- Ti₂GaAl (Cmmm), neutral Ga-on-Al antisite defect, supercell size: 32 atoms: r²SCAN electronic density of states near the Fermi level (within about 0.4 eV) 0.721 states/eV per atom
- α-zirconium monosilicide (Pnma), Al substitutional on Si, 25% Al doping, -1.6% biaxial strain in the (001) plane: LDA electronic density of states near the Fermi level (within about 0.4 eV) 0.379 states/eV per atom
- PdNi7Ge4Si4 (Pm): PBEsol electronic density of states near the Fermi level (within about 0.4 eV) 0.299 states/eV per atom
- Hf₄TiS₂Se₈ (P3m1): r2SCAN+D3(BJ)-ATM electronic density of states near the Fermi level (within about 0.4 eV) 0.084 states/eV per atom
- NiCuAl2 (P2/m), Zn substituting for Al (next to 6 Al, 2 Cu and 4 Ni), 1 in 16: r²SCAN electronic density of states near the Fermi level (within about 0.4 eV) 0.343 states/eV per atom
- SrAuSi3 (I4mm), As substituting for Si (5-fold site), 1 in 15: r2SCAN+D3(BJ) electronic density of states near the Fermi level (within about 0.4 eV) 0.247 states/eV per atom
- Li₉Al₄ (P1̄): PBE electronic density of states near the Fermi level (within about 0.4 eV) 0.262 states/eV per atom
- SnGe₃ (P3m1), Sb substitutional on Sn, Sb doping level: 11.1%: RPBE (remark: doubtful) electronic density of states near the Fermi level (within about 0.4 eV) 0.147 states/eV per atom
- TaWMoP₃ (P3m1), neutral Mo-on-W antisite defect, supercell size: 24 atoms: LDA electronic density of states near the Fermi level (within about 0.4 eV) 0.411 states/eV per atom
- body-centered cubic lithium: r²SCAN electronic density of states near the Fermi level (within about 0.4 eV) 0.450 states/eV per atom
- B2 MnPd (Pm3̄m), neutral Pd vacancy, supercell size: 32 atoms: PBEsol electronic density of states near the Fermi level (within about 0.4 eV) 0.653 states/eV per atom, total magnetization of the cell 0.000 μ_B, maximum site-projected spin moment 3.815 μ_B
- GaAlNAs (P3m1), C substituting for As, 25% C: SCAN electronic density of states near the Fermi level (within about 0.4 eV) 0.136 states/eV per atom
- HfMoCN (P3m1): LDA electronic density of states near the Fermi level (within about 0.4 eV) 0.360 states/eV per atom
- HfN (I4/mmm), neutral N vacancy, under -1% of biaxial strain in the (001) plane, 32-atom cell: PBE electronic density of states near the Fermi level (within about 0.4 eV) 0.305 states/eV per atom
- WCoIr (Imma): r²SCAN electronic density of states near the Fermi level (within about 0.4 eV) 0.936 states/eV per atom, spin polarisation in the vicinity of the Fermi level -26.27 %, maximum site-projected spin moment 1.575 μ_B
- α-tin monoxide (P4/nmm), neutral interstitial H, supercell size: 32 atoms: SCAN electronic density of states near the Fermi level (within about 0.4 eV) 0.072 states/eV per atom
- Nb2W2S5Se3 (P3m1): GFN1-xTB (tight binding) electronic density of states near the Fermi level (within about 0.4 eV) 0.546 states/eV per atom
- AlB2 (P6/mmm), Pb substituting for Al, 1 in 18: PBEsol electronic density of states near the Fermi level (within about 0.4 eV) 0.117 states/eV per atom
- HfTa₂C₃ (I4/mmm), neutral Hf-on-Ta antisite defect, supercell size: 30 atoms: r²SCAN electronic density of states near the Fermi level (within about 0.4 eV) 0.263 states/eV per atom
- cubic potassium hexafluorochromate(IV): PBE (remark: doubtful) electronic density of states near the Fermi level (within about 0.4 eV) 0.423 states/eV per atom, spin polarisation in the vicinity of the Fermi level 100 %
- YAg3AuIn (R3m): PBEsol electronic density of states near the Fermi level (within about 0.4 eV) 0.156 states/eV per atom
- TaPbSe₂ (P6̄m2): PBE (remark: doubtful) electronic density of states near the Fermi level (within about 0.4 eV) 0.379 states/eV per atom
- NbW₃Se₈ (Pmm2): GFN1-xTB (tight binding) electronic density of states near the Fermi level (within about 0.4 eV) 0.417 states/eV per atom
- AlB2-type HfB2 (P6/mmm), Sc substituting for Hf, 1 in 8: optB86b-vdW electronic density of states near the Fermi level (within about 0.4 eV) 0.099 states/eV per atom
- GaAl₅N₃As₃ (P3m1), Te substitutional on As (next to 4 Al), 1/12 substitution: PBE electronic density of states near the Fermi level (within about 0.4 eV) 0.095 states/eV per atom
- TiMo₃Al₃ (R3): PBE electronic density of states near the Fermi level (within about 0.4 eV) 0.798 states/eV per atom
- Zr4CN3 (C2/m), neutral C-on-N antisite (site 2 of 2), 32-atom cell: LDA electronic density of states near the Fermi level (within about 0.4 eV) 0.286 states/eV per atom
- YMn₆SnSi₃Ge₂ (P6̄m2): PBEsol electronic density of states near the Fermi level (within about 0.4 eV) 0.591 states/eV per atom, spin polarisation in the vicinity of the Fermi level 12.72 %, maximum site-projected spin moment 1.943 μ_B
- Ir2Rh3NiAl6 (Pmmm): PBE electronic density of states near the Fermi level (within about 0.4 eV) 0.383 states/eV per atom
- TaNbCo₆ (P4/mmm), Cu substitutional on Co (next to 8 Co and 4 Ta), Cu doping level: 16.7%: LDA (remark: doubtful: the average over energy may be far from the value at the Fermi level itself, and can even change the other way) electronic density of states near the Fermi level (within about 0.4 eV) 0.801 states/eV per atom
- Hf₇ZrC₈ (P4/mmm), S substitutional on C (site 1 of 4), S doping level: 12.5%: r²SCAN electronic density of states near the Fermi level (within about 0.4 eV) 0.177 states/eV per atom
- alpha-zirconium, substitutional Hf atom, Hf doping level: 6.25%: PBE electronic density of states near the Fermi level (within about 0.4 eV) 1.112 states/eV per atom